| Compound | Symmetry | Method | Result |
|---|---|---|---|
| tetragonal BaIr2GaP | I4mm | r2SCAN meta-GGA | Ba 5p orbital occupancy per atom 6.0; occupied Ba 5p band centre relative to EF -13.85 eV; Ir 5d orbital occupancy per atom 8.0; occupied Ir 5d band centre relative to EF -3.25 eV; Ga 4s orbital occupancy per atom 1.5; occupied Ga 4s band centre relative to EF -6.55 eV |
| hexagonal TiBr2 | P63mc | r2SCAN+U+rVV10 shifted to the HSE06 gap | ordinary refractive index at 589 nm 2.10; index of refraction along c at a wavelength of 589 nm 1.96 |
| YNiPdSi2 | I-4m2 | r2SCAN meta-GGA | Fermi-level DOS projected onto Y 4d orbitals (per eV per Y atom) 0.66; Fermi-level DOS projected onto Ni 3d orbitals (per eV per Ni atom) 0.82; Fermi-level DOS projected onto Pd 4d orbitals (per eV per Pd atom) 0.33; Fermi-level DOS projected onto Si 3p orbitals (per eV per Si atom) 0.34 |
| hexagonal LiY3GeS7 | P63 | r2SCAN meta-GGA | ⟨V_Bader⟩(Li) 3.3 Å^3; ⟨V_Bader⟩(Y) 14.6 Å^3; ⟨V_Bader⟩(Ge) 11.8 Å^3; ⟨V_Bader⟩(S) 26.5 Å^3 |
| YbCl3 | P42/mnm | r2SCAN+rVV10 | mean atoms-in-molecules (AIM) charge on Yb 2.07 e; mean atoms-in-molecules (AIM) charge on Cl -0.69 e |
| Y4CuPSe2 | P2/m | r2SCAN meta-GGA | ⟨V_Bader⟩(Y) 16.1 Å^3; ⟨V_Bader⟩(Cu) 29.6 Å^3; ⟨V_Bader⟩(P) 31.0 Å^3; ⟨V_Bader⟩(Se) 31.7 Å^3 |
| YMnPdSi2 | I-4m2 | r2SCAN meta-GGA | formation energy from the elements -0.83 eV per atom |
| tetragonal Sr2Cu4Sb3As | P-4m2 | r2SCAN meta-GGA | volume 21.5 A^3/atom |